{"formula": "isolated Co adatom on Cu(111) whose top layer contains Bi at a fraction of 1/4", "xc": "GGA-PBEsol", "remark": "the same calculation in r2SCAN+rVV10 missed its lab check on metal adatoms; the added element's arrangement is assumed", "adsorption energy relative to the free atom (negative = bound) [eV]": -3.466}
{"formula": "isolated S adatom on the bare GaN(101̄0) surface", "xc": "rev-vdW-DF2", "remark": "not checked against measurements", "adsorption energy relative to the free atom (negative = bound) [eV]": -3.382}
{"formula": "isolated phosphorus atom adsorbed on pristine monoclinic HfO₂(1̄11)", "xc": "GGA-PBEsol", "remark": "not checked against measurements", "adsorption energy relative to the free atom (negative = bound) [eV]": -2.182}
{"formula": "a single Co adatom on Ru(0001) with Pt in a quarter of its top layer", "xc": "r²SCAN+rVV10", "remark": "this method missed its lab check on metal adatoms; the added element's arrangement is assumed", "adsorption energy relative to the free atom (negative = bound) [eV]": -3.934}